First-principles data

Li$_{2}$CsCl$_{3}$ (space group Imm2, orthorhombic), element: Cs by a learned potential, harmonic, on a structure that the potential relaxed and DFT didn't -> frequency of the softest zone-centre optic mode with a machine-learning interatomic potential (negative when imaginary) 59 1/cm, ML-potential frequency of the top Gamma-point phonon excluding the LO shift 396 1/cm, minimum phonon frequency over cell-doubling q-points with a machine-learned interatomic potential (negative values denote imaginary frequencies) 22 1/cm, largest imaginary phonon frequency from a machine-learning potential (given as negative, 0 if none) 0 1/cm, maximum phonon frequency (machine-learning potential) 440 1/cm, average vibrational frequency calculated with a machine-learned force field 186 1/cm
PtTh$_{2}$C$_{2}$ (space group I4/mmm, tetragonal) by r²SCAN -> E$_{form}$ -0.71 eV/atom
Tl2SiF6 (space group Fm-3m) by r²SCAN -> theoretical density 6.08 g/cm³, formation energy with respect to competing phases -53 meV per atom, atomization energy per atom 4.44 eV/atom [experiment: density 5.72 g/cm³]
K2HgSnTe4 (space group I-42m) by HSE -> E$_{form}$ -0.67 eV/atom
antiperovskite Na$_{3}$HTe by r²SCAN -> V/N 21.0 A^3/atom
CaLiAs (space group P$\bar{6}$m2, hexagonal), temperature: 300, grain: 50 by Boltzmann equation in PET-MAD, on a structure that the potential relaxed and DFT didn't -> relative coherence contribution to the lattice thermal conductivity at 300 K (BTE, machine-learned potential) 2 %, fraction of the scattering of heat-carrying phonons arising from four-phonon (4ph) processes at 300 K in a Boltzmann transport calculation with a machine learning interatomic potential (MLIP) 15 %, MLIP-BTE mean free path Λ$_{50}$ at 50% thermal conductivity accumulation at 300 K 10.9 nm, orientationally averaged lattice thermal conductivity κ$_{lat}$ with grain-boundary scattering (d = 50 nm, T = 300 K, ML potential, BTE) 2.33 W/mK
Cu$_{2}$CaNaSb$_{4}$ (space group P4mm, tetragonal) by GGA-PBEsol -> V/N 23.0 A^3/atom
LuNa$_{3}$F$_{6}$ (space group R3, rhombohedral) by r²SCAN -> E$_{form}$ -3.52 eV/atom
HfTi2Sb (space group I-4) by r²SCAN -> total magnetic moment per atom 0.00 μB/atom
Cu$_{2}$LuSe$_{2}$I (space group R$\bar{3}$m, rhombohedral) by a calculation of effective masses (r2SCAN on HSE06's structure, without spin-orbit coupling) -> hole effective mass in the lightest direction 0.578 m0, m$_{h}$* along the heaviest direction 0.865 m0, splitting between the top two valence bands at the VBM 0.00 eV
Mo$_{2}$ZnLi$_{2}$N$_{4}$ (space group P6$_{3}$mc, hexagonal) by HSE -> computed E$_{g}$^dir 2.37 eV
MgAgAs-type PtTiGe, temperature: 300 by r²SCAN -> highest principal lattice thermal conductivity (LTC) at 300 K from an r2SCAN phonon BTE calculation 27.10 W/mK, lattice thermal conductivity along the least conductive direction at 300 K (BTE, r2SCAN) 27.10 W/mK, ratio of maximum to minimum directional lattice thermal conductivity at 300 K from the Boltzmann transport equation with the r2SCAN functional 1.00, average lattice thermal conductivity κ$_{L}$ at 300 K without isotope scattering (Boltzmann transport equation, r2SCAN) 28.02 W/mK, average frequency-normalised phonon linewidth at 300 K (Boltzmann transport, r2SCAN) 0.4 %, relative coherence contribution to the lattice thermal conductivity at 300 K (BTE, r2SCAN) 1 %
GaCsOI$_{2}$ (space group Pbcm, orthorhombic) by HSE -> computed band gap 3.90 eV
RbAlSi (space group P4/nmm) by r²SCAN -> minimum eigenvalue of the electron-phonon resistivity tensor ρ$_{e}$-ph at 300 K 54.96 micro-ohm cm, maximum-to-minimum directional resistivity ratio 265.08, phonon contribution to the resistivity at 77 K (Ziman formula, r2SCAN meta-GGA) 10.89 micro-ohm cm, r2SCAN phonon-limited TCR at 300 K 0.38 % per K, Drude momentum relaxation time at T = 300 K calculated with r²SCAN 13.5 fs, intraband plasma energy at the r2SCAN level 2.10 eV
Bi$_{2}$Pb$_{2}$AgPd (space group F222, orthorhombic) by r²SCAN -> theoretical density 11.47 g/cm³, formation energy with respect to competing phases 70 meV per atom, atomization energy per atom 2.91 eV/atom, DOS at E$_{F}$ 0.44 per eV per atom
strontium dioxide (SrO$_{2}$) (space group I4/mmm, tetragonal) by DD-r2SCANH with spin-orbit coupling -> computed band gap 6.41 eV